{"formula": "single Cr atom adsorbed on Ni(111)", "xc": "r2SCAN+rVV10", "remark": "this method missed its lab check on metal adatoms", "atomic adsorption energy with respect to the isolated atom (negative means binding) [eV]": -2.769}
{"formula": "single Pd atom adsorbed on W(100)", "xc": "PBEsol", "remark": "the same calculation in r2SCAN+rVV10 missed its lab check on metal adatoms", "atomic adsorption energy with respect to the isolated atom (negative means binding) [eV]": -5.312}
{"formula": "adsorbed Co monomer on the clean (0001) surface of beta-Si3N4", "xc": "PBEsol", "remark": "the same calculation in r2SCAN+rVV10 missed its lab check on metal adatoms; the adatom is metastable, as it's lower once it enters or rearranges the surface; the surface is metastable, as it has a lower form", "atomic adsorption energy with respect to the isolated atom (negative means binding) [eV]": -5.119}
{"formula": "a single Co adatom on Pt(111) under 3% of biaxial compression", "xc": "RPBE", "remark": "the same calculation in r2SCAN+rVV10 missed its lab check on metal adatoms", "atomic adsorption energy with respect to the isolated atom (negative means binding) [eV]": -3.294}
{"formula": "a single Ni adatom on diamond(111), with one H on each top C atom", "xc": "PBEsol", "remark": "the same calculation in r2SCAN+rVV10 missed its lab check on metal adatoms; it has partly or wholly broken a bond of the surface", "atomic adsorption energy with respect to the isolated atom (negative means binding) [eV]": -1.539}
{"formula": "a single Co adatom on Al(111) with Cu in a quarter of its top layer", "xc": "RPBE", "remark": "the same calculation in r2SCAN+rVV10 missed its lab check on metal adatoms; the adatom is metastable, as it's lower once it enters or rearranges the surface; functionals disagree on its spin; the added element's arrangement is assumed", "atomic adsorption energy with respect to the isolated atom (negative means binding) [eV]": -3.075}
{"formula": "Pt single adatom on one-layer WS2, 3% biaxial stretch", "xc": "rev-vdW-DF2", "remark": "the same calculation in r2SCAN+rVV10 missed its lab check on metal adatoms", "atomic adsorption energy with respect to the isolated atom (negative means binding) [eV]": -3.005}
{"formula": "single Sb atom adsorbed on Au(111)", "xc": "r2SCAN+rVV10", "remark": "not checked against measurements", "atomic adsorption energy with respect to the isolated atom (negative means binding) [eV]": -3.330}
{"formula": "a single H adatom on Re(0001)", "xc": "RPBE", "remark": "not checked against measurements", "atomic adsorption energy with respect to the isolated atom (negative means binding) [eV]": -2.933}
{"formula": "single Mn atom adsorbed on V(110)", "xc": "PBEsol", "remark": "the same calculation in r2SCAN+rVV10 missed its lab check on metal adatoms; functionals disagree on its spin", "atomic adsorption energy with respect to the isolated atom (negative means binding) [eV]": -3.776}
{"formula": "a single Pd adatom on Cu(110)", "xc": "PBEsol", "remark": "the same calculation in r2SCAN+rVV10 missed its lab check on metal adatoms", "atomic adsorption energy with respect to the isolated atom (negative means binding) [eV]": -4.322}
{"formula": "single In atom adsorbed on the distorted bare (100) surface of cubic TaN", "xc": "r2SCAN+rVV10", "remark": "this method missed its lab check on metal adatoms; the slab's magnetism may be an artefact; a soft, vacancy-free slab, unlike the real crystal", "atomic adsorption energy with respect to the isolated atom (negative means binding) [eV]": -2.467}